First-principles data

Formula; Symmetry; observed; Theory; Result
indium molybdenum fluoride (InMoF₆); Fm3̄m, No. 225; -; r²SCAN+U; magnetisation 0.25 T
cesium uranium telluride (CsUTe₆); Pnma, No. 62; -; r²SCAN+rVV10; magnetisation 0.079 T
mercury uranium chloride (Hg₂UCl₅); I4/mmm, No. 139; -; r²SCAN+rVV10; "magnetisation 0.075 T; spin polarisation at Fermi level 79 %"
NaPuMoO₈S; I4̄, No. 82; -; r²SCAN; magnetisation 0.38 T
calcium copper gallium fluoride (CaCu₂GaF₈); C2/m, No. 12; -; r²SCAN+U; "magnetisation 0.076 T; spin polarisation at Fermi level -100 %"
potassium plutonium fluoride (K₂PuF₆); Immm, No. 71; -; r²SCAN+U; magnetisation 0.31 T
strontium protactinium fluoride (SrPa₂F₁₁); Ibam, No. 72; -; r²SCAN; "magnetisation 0.045 T; spin polarisation at Fermi level 100 %"
LaYSc₃ intermetallic; C2/m, No. 12; -; r²SCAN; "magnetisation 0.016 T; spin polarisation at Fermi level -6 %"
Fe₄RhPd intermetallic; F4̄3m, No. 216; -; r²SCAN; "magnetisation 1.85 T; spin polarisation at Fermi level -50 %"
rhombohedral Fe₁₇Y₂; R3̄m, No. 166; saturation moment per atom = 1.79 μB (Th2Zn17 type); r²SCAN; "magnetisation 1.92 T; spin polarisation at Fermi level -47 %"
C28H30N4NiO8; P-1; -; r²SCAN+rVV10; magnetisation 0.035 T
thallium magnesium manganese fluoride (Tl₄Mg₃MnF₁₂); Im3̄m, No. 229; -; r²SCAN+U; magnetisation 0.21 T